Relaxed structures from a DFT study of interstitial Na at the threading mixed (a+c) dislocation in ZnO (P63mc)

They can include metastable forms and reference structures, such as a clean host or a free molecule. Learned potentials proposed many of the starting structures, and made any amorphous part.

The defect in the dipole's cell (NaO336Zn336, charge +1), relaxed in r2SCAN:
673
Lattice="19.4025 -19.5811 2.2742 19.1206 19.5811 -3.3933 0 0 10.4225" pbc="T T T"
O 21.889 9.304 -1.968
O 17.088 12.124 -2.021
O 23.548 12.13 -1.995
O 15.583 15.036 -1.964
O 20.34 12.11 -1.937
Zn 28.326 7.521 -1.753
O 18.888 14.921 -1.83
O 22.129 14.93 -1.823
Zn 13.813 10.294 -1.676
Zn 26.714 10.267 -1.609
O 17.663 17.722 -1.589
O 20.875 17.714 -1.603
Zn 15.45 13.087 -1.474
Zn 26.853 4.751 -1.353
Zn 25.138 7.493 -1.421
Zn 17.014 10.217 -1.438
Zn 23.506 10.265 -1.391
Zn 25.176 13.066 -1.407
Na 32.039 2.439 -1.259
Zn 18.684 7.421 -1.322
Zn 21.939 7.459 -1.286
Zn 20.272 10.23 -1.337
Zn 18.712 13.015 -1.308
Zn 21.956 13.041 -1.288
Zn 17.259 15.815 -1.175
Zn 20.5 4.667 -1.113
Zn 23.714 4.686 -1.147
Zn 20.519 15.821 -1.126
Zn 35.962 0.89 -0.95
Zn 28.775 2.075 -1.037
Zn 25.682 1.924 -0.897
Zn 19.293 18.614 -0.873
Zn 19.342 1.902 -0.833
Zn 22.525 1.902 -0.838
Zn 30.667 -0.496 -0.712
Zn 27.687 -0.846 -0.558
O 32.972 4.737 -0.582
Zn 24.519 -0.895 -0.531
O 8.462 1.944 -0.525
O 11.657 1.888 -0.545
Zn 33.427 0.359 -0.444
Zn 34.638 3.674 -0.346
O 7.233 4.711 -0.293
Zn 26.577 -3.674 -0.174
Zn 13.01 0.556 -0.232
O 31.705 -4.377 -0.14
O 10.559 4.629 -0.138
O 9.037 7.484 -0.093
Zn 29.862 -3.542 0.016
Zn 3.687 0.911 0.035
Zn 6.866 0.929 0.006
Zn 10.036 0.875 -0.011
O 10.699 10.329 0.045
Zn 28.38 -6.434 0.146
Zn 17.032 -3.745 0.143
O 29.85 4.84 0.076
Zn 5.606 3.735 0.244
O 12.31 7.394 0.155
O 28.235 7.564 0.215
Zn 8.846 3.715 0.298
O 13.958 4.408 0.339
O 13.868 10.318 0.319
Zn 7.375 6.545 0.429
O 26.648 10.31 0.359
Zn 31.617 -6.315 0.456
Zn 12.13 3.571 0.502
O 15.469 7.369 0.471
O 25.105 7.492 0.546
O 17.049 10.241 0.549
O 15.499 13.131 0.51
O 12.35 -4.723 0.64
O 33.819 -1.589 0.635
Zn 31.583 4.373 0.645
O 26.847 4.714 0.613
Zn 10.601 6.471 0.592
O 20.272 10.249 0.642
O 23.473 10.29 0.582
O 25.114 13.123 0.566
Zn 15.582 -6.569 0.69
Zn 29.903 6.718 0.666
O 18.711 7.41 0.664
O 21.938 7.45 0.69
O 18.715 13.063 0.673
O 21.925 13.087 0.689
O 10.741 -7.481 0.807
O 17.243 4.551 0.764
O 23.733 4.649 0.827
Zn 12.233 9.283 0.781
Zn 28.319 9.418 0.833
O 17.265 15.897 0.811
Zn 33.321 -3.6 0.851
O 28.983 1.985 0.944
O 20.523 4.624 0.872
Zn 13.825 6.327 0.923
Zn 13.794 12.202 0.947
O 20.488 15.887 0.857
Zn 14.013 -9.34 0.959
Zn 14.05 -3.91 1.046
O 35.781 0.981 1.044
O 32.655 1.248 1.099
O 22.575 1.847 1.144
O 25.781 1.862 1.082
Zn 26.755 6.604 1.097
Zn 15.395 9.267 1.058
Zn 25.112 9.359 1.131
O 19.242 18.688 1.103
O 7.584 -7.459 1.185
Zn 12.424 -6.583 1.224
O 9.294 -4.687 1.207
O 30.617 -0.573 1.246
O 16.164 1.715 1.169
O 19.37 1.829 1.153
Zn 28.484 3.854 1.18
Zn 17.069 6.471 1.242
Zn 18.649 9.299 1.239
Zn 17.062 12.107 1.193
Zn 23.559 12.135 1.245
Zn 15.558 14.96 1.224
Zn 15.578 3.621 1.344
Zn 23.565 6.542 1.322
Zn 21.9 9.328 1.268
Zn 20.33 12.104 1.294
Zn 10.808 -9.327 1.414
O 27.698 -0.916 1.417
Zn 20.335 6.524 1.366
Zn 18.875 14.885 1.4
Zn 22.12 14.907 1.411
O 6.194 -4.632 1.465
O 11.326 -1.95 1.507
O 14.917 -1.393 1.54
O 18.119 -1.027 1.548
O 21.342 -0.964 1.484
O 24.546 -0.955 1.451
Zn 35.534 -0.946 1.47
Zn 18.891 3.723 1.544
Zn 25.353 3.748 1.482
O 8.164 -1.824 1.649
Zn 22.148 3.736 1.573
O 34.554 3.835 1.61
Zn 17.665 17.656 1.643
Zn 20.862 17.674 1.63
Zn 9.245 -6.569 1.705
O 4.963 -1.833 1.746
O 12.969 0.585 1.723
Zn 10.946 -3.839 1.76
O 23.359 -3.752 1.775
O 26.628 -3.74 1.817
Zn 32.429 -0.751 1.788
Zn 27.445 1.009 1.762
Zn 30.723 1.514 1.781
O 20.139 -3.762 1.856
Zn 17.819 0.899 1.914
Zn 20.987 0.941 1.887
Zn 24.197 0.95 1.851
Zn 34.267 1.94 1.947
O 23.373 -14.878 1.964
O 21.907 -6.549 2.032
O 25.153 -6.533 2
O 29.959 -3.645 2.02
O 3.683 0.958 2.015
O 6.885 0.982 1.985
O 10.052 0.952 1.96
O 20.16 -14.884 2.063
O 21.911 -12.112 2.126
O 25.157 -12.092 2.082
O 23.575 -9.323 2.101
O 26.839 -9.296 2.136
O 28.425 -6.471 2.133
O 16.969 -3.889 2.105
Zn 7.82 -3.712 2.084
Zn 29.338 -1.739 2.147
Zn 14.853 0.624 2.091
O 20.344 -9.348 2.221
O 18.7 -6.594 2.231
Zn 4.626 -3.721 2.226
Zn 22.958 -1.853 2.198
Zn 26.152 -1.837 2.197
O 5.619 3.782 2.228
O 16.984 -14.872 2.322
O 18.697 -12.108 2.32
Zn 19.764 -1.861 2.263
Zn 13.043 -1.45 2.329
Zn 9.825 -0.972 2.337
O 8.883 3.782 2.287
Zn 19.927 -18.709 2.37
Zn 16.582 -1.978 2.364
Zn 6.589 -0.92 2.424
O 31.413 3.671 2.359
O 7.39 6.582 2.412
O 17.129 -9.331 2.505
O 31.682 -6.31 2.458
Zn 21.771 -4.646 2.521
Zn 24.99 -4.626 2.488
Zn 3.371 -0.939 2.481
O 12.212 3.675 2.506
Zn 21.796 -15.874 2.562
Zn 28.28 -4.549 2.61
O 10.64 6.507 2.579
O 29.86 6.522 2.627
Zn 18.63 -15.886 2.728
Zn 23.551 -13.051 2.686
O 15.526 -12.074 2.668
Zn 25.208 -10.23 2.732
Zn 23.543 -7.438 2.675
Zn 26.781 -7.403 2.709
O 15.495 -6.553 2.656
Zn 18.636 -4.693 2.706
Zn 11.735 1.741 2.674
Zn 5.296 1.885 2.706
Zn 8.499 1.876 2.708
Zn 33.127 4.604 2.733
Zn 20.346 -13.067 2.803
Zn 21.992 -10.26 2.783
Zn 28.444 -10.222 2.827
Zn 20.356 -7.472 2.8
O 33.405 -3.518 2.849
Zn 2.098 1.855 2.752
O 12.275 9.286 2.776
O 28.261 9.319 2.796
O 13.932 -9.315 2.927
Zn 30.031 -7.35 2.903
O 13.851 -3.672 2.904
Zn 7.249 4.68 2.933
O 13.88 6.325 2.927
O 13.852 12.198 2.947
Zn 18.791 -10.261 2.985
Zn 31.584 -4.394 3.031
Zn 17.176 -13.063 3.078
Zn 17.175 -7.463 3.101
O 28.369 3.714 3.149
Zn 10.54 4.583 3.074
O 26.698 6.52 3.065
Zn 9.011 7.474 3.126
O 15.439 9.249 3.053
O 25.078 9.316 3.1
O 12.343 -12.068 3.161
O 12.336 -6.512 3.194
Zn 15.508 -4.662 3.197
O 17.107 6.431 3.231
O 18.672 9.278 3.222
O 21.894 9.301 3.244
O 17.099 12.108 3.183
O 23.551 12.128 3.217
O 15.599 14.994 3.226
Zn 15.614 -10.23 3.346
Zn 30.052 4.701 3.347
O 20.336 6.478 3.346
O 23.534 6.483 3.296
Zn 10.652 10.325 3.259
O 20.343 12.108 3.275
O 10.74 -9.288 3.384
O 35.472 -0.859 3.434
O 15.643 3.542 3.35
Zn 12.243 7.377 3.364
O 18.887 14.919 3.387
O 22.131 14.929 3.389
Zn 14.05 -12.963 3.523
O 18.901 3.655 3.534
O 25.288 3.656 3.455
Zn 13.843 4.402 3.519
Zn 28.355 7.488 3.465
Zn 13.813 10.285 3.536
Zn 14.01 -7.464 3.564
O 22.118 3.662 3.554
Zn 26.726 10.252 3.602
O 17.668 17.723 3.629
O 20.878 17.714 3.612
O 9.164 -6.504 3.673
O 10.805 -3.707 3.724
O 32.448 -0.625 3.695
Zn 15.409 7.353 3.684
Zn 15.461 13.065 3.724
Zn 12.42 -10.205 3.792
O 24.13 0.862 3.832
O 27.345 0.894 3.752
O 30.61 1.313 3.762
Zn 25.148 7.487 3.789
Zn 17.019 10.208 3.77
Zn 23.511 10.261 3.819
Zn 25.182 13.06 3.804
Zn 12.513 -4.675 3.887
O 17.778 0.826 3.891
O 20.942 0.862 3.866
O 34.216 2.069 3.909
Zn 26.878 4.741 3.86
Zn 18.688 7.416 3.889
Zn 21.944 7.456 3.925
Zn 20.275 10.227 3.873
Zn 18.712 13.012 3.902
Zn 21.959 13.039 3.922
Zn 33.868 -1.881 3.971
O 14.773 0.57 4.05
Zn 17.206 4.602 3.973
Zn 17.245 15.813 4.023
Zn 10.842 -7.445 4.053
O 7.731 -3.633 4.056
O 29.27 -1.897 4.139
Zn 28.864 2.081 4.148
Zn 20.506 4.663 4.098
Zn 23.727 4.68 4.064
Zn 20.518 15.82 4.082
O 4.566 -3.653 4.203
O 19.712 -1.94 4.241
O 22.912 -1.927 4.178
O 26.114 -1.92 4.177
O 16.584 -2.108 4.341
O 12.958 -1.322 4.291
O 9.733 -0.881 4.323
Zn 35.76 0.893 4.31
Zn 32.509 1.294 4.343
Zn 25.737 1.908 4.292
Zn 19.296 18.615 4.34
O 19.873 -18.643 4.35
Zn 7.625 -7.441 4.434
O 6.513 -0.844 4.404
Zn 30.617 -0.581 4.433
Zn 16.148 1.849 4.379
Zn 19.348 1.899 4.377
Zn 22.544 1.898 4.369
O 21.786 -15.833 4.542
Zn 9.329 -4.717 4.456
O 21.709 -4.695 4.496
O 24.96 -4.67 4.471
O 3.31 -0.869 4.46
O 28.29 -4.602 4.608
O 18.586 -15.848 4.699
O 23.541 -13.019 4.663
O 25.206 -10.215 4.712
O 23.514 -7.452 4.651
O 26.791 -7.413 4.695
O 18.534 -4.762 4.673
Zn 6.192 -4.65 4.707
Zn 11.248 -2.075 4.75
Zn 21.319 -0.895 4.713
Zn 24.511 -0.892 4.687
Zn 27.673 -0.839 4.682
O 2.031 1.913 4.728
O 5.243 1.941 4.684
O 8.458 1.943 4.687
O 11.656 1.887 4.666
O 32.925 4.739 4.669
O 20.306 -13.041 4.777
O 21.957 -10.249 4.756
O 28.471 -10.208 4.815
O 20.288 -7.491 4.768
Zn 14.888 -1.308 4.774
Zn 18.103 -0.917 4.77
O 30.083 -7.357 4.903
Zn 8.13 -1.876 4.881
Zn 34.62 3.739 4.909
O 7.227 4.708 4.918
O 17.102 -13.024 5.044
O 18.726 -10.259 4.954
Zn 23.332 -3.689 5
Zn 26.576 -3.673 5.03
Zn 4.94 -1.869 4.979
Zn 13.012 0.557 4.98
Zn 18.315 -17.745 5.149
O 17.071 -7.519 5.068
O 31.693 -4.402 5.058
Zn 20.136 -3.683 5.088
O 10.556 4.626 5.073
O 9.033 7.478 5.118
Zn 23.412 -14.91 5.2
Zn 25.132 -6.485 5.231
O 15.347 -4.78 5.153
Zn 29.856 -3.553 5.238
Zn 3.665 0.916 5.244
Zn 6.859 0.931 5.217
Zn 10.034 0.876 5.2
Zn 20.226 -14.926 5.308
Zn 25.163 -12.094 5.313
O 15.508 -10.29 5.311
Zn 23.582 -9.296 5.336
Zn 21.912 -6.495 5.268
O 29.897 4.738 5.304
O 10.694 10.315 5.256
Zn 21.947 -12.115 5.366
Zn 26.818 -9.278 5.362
Zn 28.377 -6.438 5.356
Zn 17.028 -3.751 5.356
O 12.308 7.387 5.366
O 28.267 7.523 5.429
O 13.895 -13.103 5.49
Zn 20.38 -9.32 5.463
O 13.896 -7.529 5.529
Zn 18.733 -6.541 5.476
Zn 5.598 3.735 5.455
Zn 8.842 3.714 5.509
O 13.957 4.406 5.55
O 13.866 10.302 5.531
Zn 17.1 -14.903 5.562
Zn 18.767 -12.114 5.566
Zn 7.37 6.542 5.641
O 26.659 10.294 5.57
Zn 31.61 -6.336 5.662
Zn 12.129 3.57 5.714
O 15.469 7.362 5.682
O 15.515 13.073 5.714
O 12.323 -10.286 5.756
Zn 17.185 -9.348 5.75
O 12.342 -4.74 5.849
Zn 31.578 3.929 5.756
O 26.849 4.706 5.826
Zn 10.598 6.467 5.804
O 25.113 7.488 5.757
O 17.056 10.22 5.758
O 23.478 10.287 5.792
O 25.118 13.116 5.777
Zn 15.581 -12.142 5.916
Zn 15.579 -6.585 5.904
Zn 29.935 6.619 5.863
O 18.714 7.403 5.875
O 21.941 7.448 5.901
O 20.275 10.245 5.853
O 18.718 13.055 5.886
O 21.928 13.085 5.899
O 10.743 -7.504 6.018
O 33.87 -1.759 5.966
O 17.243 4.549 5.975
O 23.731 4.649 6.038
Zn 12.229 9.275 5.994
Zn 28.328 9.382 6.034
O 17.258 15.879 6.018
Zn 33.315 -3.693 6.056
O 28.89 1.949 6.117
O 20.523 4.621 6.082
Zn 13.824 6.323 6.135
O 20.489 15.884 6.066
Zn 14.007 -9.36 6.174
Zn 13.792 12.185 6.157
Zn 14.046 -3.938 6.254
O 35.759 0.993 6.298
O 32.5 1.384 6.328
O 25.758 1.853 6.275
Zn 26.763 6.598 6.305
Zn 15.396 9.259 6.269
Zn 25.116 9.355 6.341
O 19.229 18.685 6.321
Zn 12.427 -12.122 6.39
O 7.589 -7.47 6.399
Zn 12.422 -6.599 6.438
O 9.295 -4.696 6.419
O 30.644 -0.703 6.379
O 16.163 1.716 6.38
O 19.368 1.828 6.363
O 22.569 1.846 6.352
Zn 28.475 3.829 6.397
Zn 17.079 12.077 6.41
Zn 17.071 6.468 6.453
Zn 23.57 6.541 6.531
Zn 18.657 9.288 6.452
Zn 21.904 9.326 6.478
Zn 20.336 12.1 6.505
Zn 23.562 12.133 6.455
Zn 15.602 14.87 6.46
Zn 10.822 -9.352 6.627
Zn 15.577 3.62 6.555
Zn 20.339 6.521 6.577
Zn 18.881 14.877 6.604
Zn 22.121 14.905 6.622
O 6.196 -4.637 6.677
O 11.328 -1.956 6.719
O 21.344 -0.966 6.696
O 24.552 -0.958 6.668
O 27.726 -0.93 6.657
Zn 35.532 -0.936 6.67
Zn 25.348 3.74 6.683
O 14.922 -1.383 6.754
O 18.122 -1.027 6.759
Zn 32.514 -0.64 6.794
Zn 18.89 3.721 6.754
Zn 22.147 3.733 6.783
Zn 20.859 17.669 6.839
Zn 9.252 -6.58 6.915
O 8.166 -1.828 6.861
O 12.967 0.583 6.935
Zn 30.517 1.25 6.917
O 34.533 3.836 6.87
Zn 17.655 17.634 6.852
Zn 10.946 -3.845 6.972
O 23.357 -3.754 6.985
O 26.623 -3.751 7.022
O 4.965 -1.836 6.959
Zn 27.384 0.989 7.003
O 18.228 -17.679 7.122
O 20.137 -3.763 7.067
Zn 17.817 0.899 7.125
Zn 20.983 0.94 7.097
Zn 24.183 0.947 7.065
Zn 34.213 1.916 7.123
O 23.362 -14.881 7.177
O 21.904 -6.549 7.243
O 25.148 -6.537 7.212
O 29.951 -3.677 7.242
O 3.686 0.958 7.224
O 6.886 0.981 7.196
O 10.052 0.95 7.171
O 20.14 -14.892 7.278
O 21.903 -12.116 7.338
O 25.151 -12.096 7.293
O 23.571 -9.326 7.312
O 26.834 -9.302 7.347
O 28.419 -6.485 7.343
O 16.966 -3.889 7.316
Zn 7.823 -3.717 7.294
Zn 14.851 0.626 7.303
O 20.34 -9.348 7.432
O 18.695 -6.596 7.442
Zn 4.628 -3.723 7.437
Zn 22.96 -1.856 7.412
Zn 26.158 -1.85 7.406
Zn 29.378 -1.759 7.418
O 5.619 3.782 7.439
O 16.968 -14.849 7.529
O 18.689 -12.103 7.533
Zn 19.765 -1.862 7.475
Zn 13.048 -1.459 7.539
Zn 9.828 -0.974 7.547
O 8.884 3.782 7.499
Zn 19.868 -18.699 7.578
Zn 16.584 -1.978 7.574
Zn 6.592 -0.922 7.635
O 31.425 3.848 7.62
O 7.392 6.583 7.623
O 17.117 -9.336 7.716
O 31.671 -6.347 7.665
Zn 21.769 -4.647 7.732
Zn 24.985 -4.63 7.701
Zn 3.374 -0.939 7.692
O 12.212 3.675 7.717
Zn 21.782 -15.876 7.774
Zn 28.264 -4.566 7.822
O 10.641 6.508 7.791
O 29.842 6.592 7.831
Zn 18.597 -15.898 7.917
Zn 23.544 -13.054 7.896
O 15.488 -12.088 7.879
Zn 25.203 -10.234 7.943
Zn 23.538 -7.442 7.885
Zn 26.774 -7.41 7.921
O 15.488 -6.552 7.868
Zn 18.633 -4.694 7.916
Zn 11.736 1.741 7.885
Zn 5.298 1.885 7.915
Zn 8.5 1.875 7.918
Zn 33.116 4.792 7.858
Zn 20.333 -13.072 8.013
Zn 21.987 -10.263 7.993
Zn 28.439 -10.229 8.039
Zn 20.353 -7.472 8.01
Zn 2.1 1.856 7.958
O 12.275 9.291 7.99
O 28.25 9.347 8.001
O 13.917 -9.317 8.138
Zn 30.02 -7.368 8.119
O 13.846 -3.672 8.106
O 33.412 -3.711 8.053
Zn 7.249 4.68 8.144
O 13.879 6.327 8.139
Zn 18.785 -10.257 8.197
O 13.853 12.21 8.159
Zn 17.159 -13.044 8.29
Zn 17.168 -7.467 8.31
Zn 31.551 -4.445 8.253
Zn 10.54 4.584 8.285
O 26.687 6.529 8.275
Zn 9.012 7.477 8.338
O 15.437 9.255 8.266
O 25.072 9.321 8.311
O 12.309 -12.062 8.354
O 12.331 -6.512 8.406
Zn 15.505 -4.66 8.41
O 28.348 3.723 8.367
O 17.104 6.434 8.443
O 18.666 9.285 8.436
Zn 15.597 -10.241 8.548
Zn 29.988 4.779 8.532
O 23.527 6.487 8.506
Zn 10.654 10.332 8.472
O 10.732 -9.287 8.593
O 15.642 3.544 8.561
O 20.331 6.481 8.558
Zn 12.243 7.38 8.576
Zn 13.989 -12.982 8.73
O 35.44 -0.88 8.664
O 18.896 3.657 8.744
O 25.269 3.66 8.66
Zn 13.841 4.404 8.731
Zn 14.004 -7.467 8.777
O 32.443 -0.744 8.759
O 30.343 1.17 8.823
O 22.109 3.664 8.765
O 9.162 -6.505 8.882
O 10.804 -3.708 8.935
Zn 15.408 7.357 8.895
Zn 12.405 -10.216 9.005
Zn 33.851 -2.074 8.971
O 24.101 0.857 9.045
O 27.257 0.888 8.983
Zn 12.513 -4.675 9.1
O 17.774 0.827 9.101
O 20.931 0.86 9.076
O 34.277 1.934 9.117
Zn 17.203 4.604 9.184
Zn 10.838 -7.449 9.265
O 7.731 -3.635 9.266
O 14.771 0.573 9.263
O 4.568 -3.657 9.414
O 22.914 -1.929 9.39
O 26.118 -1.931 9.383
O 29.325 -1.876 9.396
O 19.714 -1.937 9.453
O 12.959 -1.324 9.502
O 9.734 -0.882 9.533
O 19.877 -18.645 9.559
Zn 7.629 -7.454 9.642
O 16.587 -2.104 9.551
O 6.513 -0.845 9.616
Zn 16.146 1.852 9.59
Zn 9.328 -4.72 9.667
O 21.711 -4.694 9.707
O 24.961 -4.672 9.684
O 3.308 -0.872 9.672
O 21.785 -15.831 9.752
O 28.291 -4.6 9.82
O 18.578 -15.83 9.892
O 23.544 -13.019 9.874
O 25.208 -10.215 9.923
O 23.516 -7.452 9.862
O 26.794 -7.413 9.907
O 18.538 -4.754 9.882
Zn 6.195 -4.655 9.917
Zn 21.323 -0.894 9.923
O 2.066 1.915 9.935
O 5.256 1.942 9.894
O 20.311 -13.039 9.986
O 21.96 -10.249 9.966
O 28.474 -10.205 10.028
O 20.292 -7.489 9.979
Zn 11.248 -2.077 9.96
Zn 14.89 -1.304 9.982
Zn 18.106 -0.915 9.981
O 30.09 -7.347 10.12
Zn 8.13 -1.878 10.091
O 18.731 -10.254 10.166
Zn 23.334 -3.69 10.213
Zn 4.94 -1.873 10.189
Zn 18.316 -17.729 10.315
O 17.108 -13.019 10.257
O 17.078 -7.497 10.276
Zn 20.14 -3.679 10.299
Zn 23.412 -14.91 10.41
Zn 25.134 -6.487 10.443
O 15.345 -4.764 10.364
Zn 20.221 -14.926 10.513
Zn 25.164 -12.094 10.524
O 15.525 -10.241 10.513
Zn 23.585 -9.297 10.547
Zn 21.915 -6.494 10.479
Zn 21.95 -12.115 10.576
Zn 26.819 -9.277 10.574
O 13.917 -12.951 10.698
Zn 20.386 -9.318 10.674
O 13.899 -7.508 10.74
Zn 18.741 -6.53 10.687
Zn 17.102 -14.901 10.78
Zn 18.776 -12.111 10.775
O 12.319 -10.24 10.971
Zn 17.203 -9.321 10.96
Zn 15.625 -12.08 11.125
Zn 12.406 -12.07 11.611
O 18.333 -17.648 12.295
